DFT results

The (101) surface of Sc3Cu2Al in P4/mmm (12.3 Å film) was studied in r2SCAN, where its surface energy σ equals 1.7 J m⁻².
The (010) surface of BrHOSr in #12 (4.2 Å thin film) was studied in r2SCAN, where its surface energy σ equals 0.4 J m⁻².
Within PBEsol, the (110) surface of AuCa₄N₂Sn in #38 (7.1 Å thin film) is found to have a surface energy σ of 1.0 J m⁻².
Within r2SCAN, the (100) surface of Cl₄HNa₅ in #139 (7.8 Å thin film) is found to have a surface energy σ of 0.4 J m⁻².